{"formula": "perovskite EuTiO3", "sg": "Pm-3m", "xc": "GGA-PBE", "remark": "doubtful", "near-Fermi-level density of states (DOS, window half-width ≈ 0.2 eV) [states/eV per atom]": 0.793, "DOS spin polarization near EF [%]": 73.89}
{"formula": "WC-type TaN", "case": "+2.4% axial strain in the [0001] direction", "xc": "GGA-PBEsol", "near-Fermi-level density of states (DOS, window half-width ≈ 0.2 eV) [states/eV per atom]": 0.031, "strain-induced change in total energy [meV/atom]": 14.86, "uniaxial tensile stress (negative in compression) [GPa]": 18.39}
{"formula": "Mo6PtAl", "sg": "Pm-3", "case": "+3% axial strain in the [110] direction", "xc": "LDA", "near-Fermi-level density of states (DOS, window half-width ≈ 0.2 eV) [states/eV per atom]": 0.551}
{"formula": "HfZrC2", "sg": "P4/mmm", "xc": "r²SCAN", "near-Fermi-level density of states (DOS, window half-width ≈ 0.2 eV) [states/eV per atom]": 0.120, "VRH shear modulus G [GPa]": 183.8, "polycrystalline Young's modulus (Hill) [GPa]": 439.7, "C11 [GPa]": 482.9, "C12 [GPa]": 130.3, "C13 [GPa]": 110.7}
{"formula": "FePtNi6", "sg": "Pmm2", "case": "-1% (010) biaxial strain", "xc": "GGA-PBEsol", "near-Fermi-level density of states (DOS, window half-width ≈ 0.2 eV) [states/eV per atom]": 1.234, "DOS spin polarization near EF [%]": -68.86, "largest local magnetic moment (spin contribution) [μB]": 2.837, "strain-induced change in total energy [meV/atom]": 2.557, "average in-plane stress (tensile positive) [GPa]": -3.474}
{"formula": "Li3Pb", "sg": "Fm-3m", "xc": "r²SCAN", "near-Fermi-level density of states (DOS, window half-width ≈ 0.2 eV) [states/eV per atom]": 0.314, "mean magnitude of the group velocity on the Fermi surface [10⁵ m/s]": 8.542}
{"formula": "Pt3TeSe5", "sg": "P3m1", "case": "+0.8% (0001) biaxial strain", "xc": "r²SCAN+D3(BJ)", "remark": "doubtful", "near-Fermi-level density of states (DOS, window half-width ≈ 0.2 eV) [states/eV per atom]": 0.307}
{"formula": "BiInAsSb", "sg": "R3m", "xc": "GGA-PBEsol", "near-Fermi-level density of states (DOS, window half-width ≈ 0.2 eV) [states/eV per atom]": 0.573}
{"formula": "TaMoN2", "sg": "P-6m2", "xc": "GGA-PBEsol", "near-Fermi-level density of states (DOS, window half-width ≈ 0.2 eV) [states/eV per atom]": 0.457, "mean magnitude of the group velocity on the Fermi surface [10⁵ m/s]": 4.756}
{"formula": "bcc Ru", "xc": "optB88-vdW", "near-Fermi-level density of states (DOS, window half-width ≈ 0.2 eV) [states/eV per atom]": 2.090, "mean magnitude of the group velocity on the Fermi surface [10⁵ m/s]": 3.533}
{"formula": "CrNi3", "sg": "R-3m", "case": "-3.6% (0001) biaxial strain", "xc": "LDA (VWN)", "near-Fermi-level density of states (DOS, window half-width ≈ 0.2 eV) [states/eV per atom]": 1.700, "mean magnitude of the group velocity on the Fermi surface [10⁵ m/s]": 2.279, "largest local magnetic moment (spin contribution) [μB]": 0.000}
{"formula": "Nb2TaRu3", "sg": "P4/mmm", "xc": "GGA-PBEsol", "near-Fermi-level density of states (DOS, window half-width ≈ 0.2 eV) [states/eV per atom]": 1.026}